Simulation summary

Q: What does r2SCAN with semicore states give for an O atom (bonded to 2 In and 1 Ga at 1.84 to 2.14 Å) in amorphous 10:1:1 indium-gallium-zinc oxide (non-defective cell, melt-quench realization 5) (remark: such values missed their lab check; a learned potential made the glass)?
A: The NQCC C_Q for ¹⁷O is 4.67 MHz.

Task: estimate the DD-r2SCAN result for F on O's site next to Ta on Hf's site in HfZrO4 (Pc) (an ordered alloy, in its lowest form at each charge) (remark: the pair may not be bound; the supercell may bias an open shell's anisotropy; not checked against measurements).
Answer: P_min (q = +1, E_F at VBM), lowest principal value of the elastic dipole tensor P_ij (P > 0 for expansion) -5.8 eV, intermediate principal value of the force dipole tensor (elastic dipole, positive for dilation of the crystal) in the +1 charge state, E_F at the valence band top 0.2 eV and maximum eigenvalue of the elastic dipole tensor P_ij for q = +1 and E_F = E_VBM (positive = expansive) 1.1 eV

Task: estimate the rev-vdW-DF2 result for Zr substituting for one N atom in the first atomic plane of the N-terminated (10-11) surface of TaN in the ε phase (structural relaxation displaces zirconium from the site).
Answer: vertical position of Zr above the clean surface's outermost atoms 0.96 Å, displacement Δr of Zr from its nominal lattice site 1.59 Å, d_min(Zr–N) 2.20 Å, d_min(Zr–Ta) 2.75 Å, Zr Bader charge 0.65 e and max. host atom displacement 0.17 Å

Task: estimate the r2SCAN+rVV10 with HSE06 band edges result for the H_As defect in Al4Sb3As (P-43m) (atomically ordered alloy).
Answer: highest stable charge q 2 e

Q: What does r2SCAN meta-GGA give for Ca on Ru's site in RuAl (Pm-3m)?
A: The Bader charge on Ca is 1.13 e, the μ(Ca) is 0 μ_B, the relaxation volume is 13.0 Å³, the closest Ca-Al contact is 2.80 Å and the closest Ca-Ru contact is 2.93 Å.

Q: What does ωB97M-V/SMD//B3LYP-D4 give for the Si–Si bond-breaking reaction of NH4⁺/F⁻ with SiH2(OH)-SiH3, a cluster model for silicon, in water (with 3 extra water molecules treated explicitly, 1 mol L⁻¹ preassembled etchant, via an associative pathway) (remark: this method missed its lab check; the change with temperature is unreliable)?
A: The Δ‡G at 80 °C (greatest increase from the reactants or any preceding local minimum) is 65.3 kJ mol⁻¹ and the log10 of the Eyring rate constant per bond (s⁻¹) at 80 °C and 1 M preassociated etchant is 3.2.

Task: estimate the RPBE at r2SCAN's lattice result for a S_N-Si_Al pair in wurtzite AlN (P6_3mc) (charge 0, C1 but nearly Cs symmetry, atom: the defect's Si, with 3 N, 2 Al and 1 S as neighbours).
Answer: Einstein frequency along the stiffest axis (all other atoms fixed) 512 cm^-1

Task: estimate the r2SCAN+rVV10 on rescaled rev-vdW-DF2 geometries result for hydrogen replacing one host atom in the outermost plane of the molybdenum (100) surface (vacancy formation included, H at the side of the vacancy) (remark: the same calculation in rev-vdW-DF2 missed its lab check on pure metals; metastable, as the impurity lies lower away from the site).
Answer: substitutional energy of H in place of Mo (H from ½ H2 gas, Mo to bulk Mo) -0.10 eV and impurity segregation energy, E(this site) − E(same site type 4.6 Å deep) -3.22 eV

Task: estimate the HSE06 ΔSCF on r2SCAN+rVV10 geometries result for a C atom (in a molecule with no bond to the surface; bonded to H, 2 C and Mo; one of 12 alike) of intact adsorbed Mo(C6H6)2 on silanol-terminated SiO2 (α-cristobalite, (101) face) with 4.9 single ≡Si–OH sites per nm² (0.61 nm⁻² coverage) (remark: its lab check passed, but had no case like this).
Answer: C 1s core-level binding energy (CLBE, from the surface's pre-adsorption vacuum level, aligned to one measured peak) 290.09 eV

Q: What does r2SCAN+rVV10 give for an O vacancy near the interface of amorphous ZrO2 on amorphous Al2O3 (0.6 Å into the amorphous ZrO2 from interface 1, total charge 0, reaction: the O vacancy + H2 → 2 H on its cations) (remark: one path at one site in one model; the H2 is bound to the site; an end point may not be fully relaxed; not checked against measurements)?
A: The final-state energy relative to the isolated neutral site and gas-phase H2 is -0.74 eV.

Q: What does B3LYP-D4/C-PCM give for the intermediate of water-mediated Ge-O bond cleavage in GeH2(SiH3)-OH (SiGe cluster model) in aqueous solution (3 further explicit waters, in pure water, associative path; at this point: adduct)?
A: The Ge–O distance to the leaving group is 2.160 Å.

Task: estimate the RPBE//rev-vdW-DF2 result for Al(hfac)(CH3)2 adsorbed on Rh(100) (hfac: hexafluoroacetylacetonate) (remark: the same calculation in rev-vdW-DF2 missed its lab check).
Answer: ΔE_ads (negative for stable adsorption) 0.16 eV and E_form (ref. Al(s), CH4(g), H2O(g), HF(g), H2(g)) 11.21 eV

Task: estimate the r2SCAN meta-GGA result for an O atom (bonded to 1 In, 1 Ga and 2 Zn; 3.34 Å from the defect) at an O vacancy with two H 3.6 and 3.9 Å away (charge +2; as one H on metal and a hydroxyl; the missing O was bonded to 1 In and 3 Zn; the metals nearest to the vacant site are Zn at 1.7 Å, Zn at 2.2 Å, Zn at 2.2 Å, In at 2.5 Å and Zn at 3.0 Å) in amorphous 2:1:3 indium-gallium-zinc oxide (remark: such values missed their lab check; a learned potential made the glass).
Answer: NQCC C_Q for ¹⁷O 4.13 MHz and quadrupolar asymmetry parameter η_Q 0.25

Q: What does DFT (PBEsol) give for wurtzite GaN co-doped with Ca (16.7% of cation sites) and Zr (16.7% of cation sites) ((0001) film, 0% epitaxial strain, one Ga32Ca8Zr8N48 SQS supercell) (remark: not checked against measurements)?
A: The c-axis longitudinal speed of sound under open-circuit conditions is 6.45 km/s.

Task: estimate the ωB97X-D3(BJ) result for the gas-phase reaction Hf(CH3O)3Cp + Si(OH)3(Si(OH)3) → Hf(Si(OH)3)(CH3O)2Cp + Si(OH)3(OCH3) (second reactant: a molecular model of an oxygen vacancy, which is an Si-Si bond; surface modeled: silica) (remark: another of the model's groups binds in the highest saddle, which may lie too low).
Answer: relative entropy ΔS of the singlet TS in step 1 of 2 at 298 K and 1 bar (separated reactants as zero) -261.9 J/(mol K) and ZPE contribution to ΔH‡ referenced to infinitely separated reactants (singlet channel, step 1 of 2) 14.7 kJ mol⁻¹

Q: What does r2SCAN meta-GGA give for interstitial hydrogen in amorphous indium tungsten oxide (In:W = 5:1) (structure 4, 165 atoms per cell) (remark: a learned potential made the glass; not checked against measurements; the RPA puts such levels lower in energy)?
A: The +1/-1 charge-state transition level measured downward from the CBM (each charge at its preferred site, non-hydride configurations excluded at -1) is -0.91 eV and the thermodynamic (+1/-1) level measured downwards from the conduction band minimum, with the site optimized separately for each charge state is -0.35 eV.

Q: What does rev-vdW-DF2//r2SCAN+rVV10 give for the reaction Si(SiH3)4(g) + H* → Si(SiH3)3* + SiH4(g) (exchange with a surface group; the two bonds swap partners) at a surface Ge atom on H-terminated Ge(001)-(2×1) (2.56 nm² supercell) (remark: not checked against measurements)?
A: The adsorption energy before reaction (negative if bound) is -0.52 eV and the energy change on going from the separated reactants to the separated products is -0.72 eV.

Q: What does rev-vdW-DF2 give for C diffusing inward at the Si-terminated C49-TiSi2(021) surface (axes a < c < b, 1.2 C atoms/nm², from its most stable site up to 2.37 Å deep to that 2.37 to 4.73 Å deep) (remark: not checked against measurements; the real surface would probably be partly covered by its own adatoms; a lower route may have been missed; not the effective barrier, as the route passes a lower minimum that would trap the atom)?
A: The energy of the saddle point relative to the starting site, without zero-point energy is 2.63 eV.

Task: estimate the r2SCAN meta-GGA result for yttrium diffusing by the vacancy mechanism in ZrN (Fm-3m) (substituting for Zr, as a complex with a vacant Zr site).
Answer: Q_B(Y, TS) from Bader charge analysis 1.83 e, local magnetic moment on Y in the transition state 0 μ_B, relaxation volume ΔV_rel at the transition state 8.6 Å³ and minimum Y-N distance at the transition state 2.31 Å

Q: What does DD-PBE0 on HSE06 geometries give for an Al_Ga-Mg_Ga pair in monoclinic Ga2O3 (charge 0, spin 1/2, on the Ga site with 6 O at a mean 2.00 Å and the Ga site with 6 O at a mean 2.00 Å, about C1 symmetry, nucleus: O with 1 Ga at 1.93 Å, 1 Al at 2.00 Å and 1 Mg at 2.17 Å, with the most spin)?
A: The ¹⁷O isotropic hyperfine coupling constant is -53.9 MHz, the anisotropic ¹⁷O hyperfine coupling constant b (A∥ = a + 2b) is -129 MHz, the electric quadrupole interaction constant eQV_zz/h of O-17 is -14.1 MHz and the integrated spin magnetization in the atom's Voronoi volume is 0.869 electrons.

Q: What does r2SCAN meta-GGA give for a free-standing 1.79 nm thick (001) film of PtSi (Pnma) (24-atomic-layer slab, Si-terminated on both sides, unrelaxed spacing of 0.66 Å to the subsurface Pt layer) (remark: this method missed its lab check on elements' work functions)?
A: The work function Φ is 4.85 eV.

Q: What does HSE06-D3(BJ)//r2SCAN+rVV10 give for the etch step (*Si)2(*SiH)SiH + Br2(g) → (*Si)2(*SiH)SiBr + HBr(g) (Br2 replacing H) on (2×1)-reconstructed Si(100) carrying one H on every dimer atom (1.18 nm² supercell) (remark: r2SCAN+rVV10 missed its lab check on barriers; a lower path may exist; a spin crossing wasn't calculated; a structure isn't fully relaxed; its electronic state is in doubt; other bonds change too; the saddle covers only part of the step)?
A: The transition-state energy relative to the separated reactants is 0.76 eV.

Task: estimate the optB88-vdW//rev-vdW-DF2 result for CHNH2* → NH2* + CH* on the Sc/Si-terminated ScSi(010) surface (lattice parameters c < a < b) (remark: not checked against measurements).
Answer: reaction energy relative to isolated adsorbed species, without coadsorbate interactions -1.52 eV

Q: What does r2SCAN-D4/SMD//B3LYP-D4 give for the aqueous cleavage of the Si-Si bond of SiF3-SiH3 (a cluster model of silicon) by water (helped by NH3) (3 further explicit waters, etchant at 1 mol/L, associative path) (remark: this method missed its lab check)?
A: The Gibbs free energy change from the separated reactants to the product complex at 25 °C is -147.3 kJ mol⁻¹.

Q: What does HISS give for an O vacancy with added H and OH near the interface of nitrided SiO2 on the polar faces of 4H-SiC (d = 0.9 Å into nitrided a-SiO2, interface 1 (4H-SiC Si face, (0001))) (remark: one site in one model; a lower structure may be missing; its rebonding leaves an atom further out short of a bond; the defect moves or rebonds away from this site; not checked against measurements)?
A: The binding energy (positive if bound) relative to a free H atom and a free OH radical (charge +1 before and after) is 7.00 eV.

Q: What does transition-state theory on r2SCAN on r2SCAN+rVV10 geometries give for one NH3 molecule in borosilicate glass with an atomic ratio B:Si = 4:15 (modeled as Si30B8O72) (remark: not checked against measurements; the glass is a bond-switching model; may hold only below about 10^-2 Pa; uncertain by an order of magnitude or more; a real film may be far more permeable; in some cells a lower path may be missing)?
A: The dilute-gas permeability at 25 °C (log10 of the value in mol/(m s Pa), median of 5 cells) is -30.6.

Q: What does r2SCAN+rVV10 give for the reaction Zr-O + HBr → Zr-Br + H-O of one molecule with one Zr-O bond in Zr2Al2O7 glass (at one typical 2.19 Å bond of the attacked ZrO7 unit, leaving-group O attached to 1 Al and 3 Zr, its other bonds at 101°, 105° and 114° to this one) (remark: this method missed its lab check on reaction energies; a learned potential made the glass; other bonds change too; the search is unsure in glasses with a metal; the attacked bond doesn't fully break)?
A: The reaction Gibbs energy at 25 °C and 1 bar partial pressure of each gas is 4.06 eV, the reaction Gibbs energy at 400 °C and 1 bar partial pressure of each gas is 4.71 eV and the reaction Gibbs energy at 900 °C and 1 bar partial pressure of each gas is 5.57 eV.

Task: estimate the r2SCAN meta-GGA result for a Zn atom (with a share of the trapped electrons; neighbours O at 1.96, 2.00 and 2.17 Å; nearest metal Ga at 2.47 Å; 1.97 Å from the defect) at an O vacancy (charge 0; the missing O was bonded to 1 Ga and 3 Zn; nearest metals Ga at 1.4 Å, Zn at 2.0 Å, Zn at 2.4 Å, Zn at 2.5 Å and Ga at 3.4 Å) in amorphous Ga-Zn-O with Ga:Zn = 1:2 (remark: not checked against measurements; a learned potential made the glass; includes a lasting rearrangement of the glass; with the core hole its sign may differ).
Answer: initial-state ΔBE(Zn 1s) vs. the Zn mean in the defect-free film 0.42 eV and Zn 1s binding energy shift in the initial-state approximation, relative to the same atom without the defect 0.13 eV

Task: estimate the one-shot HSE06 on r2SCAN+rVV10 orbitals and geometries result for the 4-cation-layer brookite TiO2(111) slab in vacuum (7 adsorbed H2O per face per 74 Å² surface unit cell, indices based on a 9.2 × 5.4 × 5.1 Å unit cell) (remark: not checked against measurements; some molecules are loosely bound and turn easily; sensitive to the arrangement of H; the k-mesh can miss a band edge).
Answer: energy from the valence band maximum to the vacuum level (average of both surfaces) 7.71 eV

Task: estimate the RPBE//rev-vdW-DF2 result for ZrHF3 on the Al-terminated (110) surface of D0₂₃ ZrAl3 (remark: the same calculation in rev-vdW-DF2 missed its lab check).
Answer: formation energy relative to Zr(s), HF(g) and H2(g) -5.94 eV

Task: estimate the rev-vdW-DF2//r2SCAN+rVV10 result for the reaction O-H* + TaCl5 → O-TaCl4* + HCl (first ligand exchange) on hydroxylated monoclinic ZrO2(001), with 7.5 bridging OH per nm² (1.07 nm² cell) (remark: r2SCAN+rVV10 missed its lab check on barriers; a higher saddle may lie on the way; a lower path may exist; the saddle may be that of another motion).
Answer: activation energy from an intermediate 1.33 eV, transition-state energy relative to the separated reactants -0.90 eV and barrier for the reverse step from an intermediate 1.20 eV

Task: estimate the r2SCAN+rVV10//rev-vdW-DF2 result for the surface reaction SiH3SiHSiH3_ads → SiH3SiH_ads + SiH3_ads on Mo5Si3(110), Si termination (remark: not checked against measurements).
Answer: reaction energy relative to isolated adsorbed species, without coadsorbate interactions -1.16 eV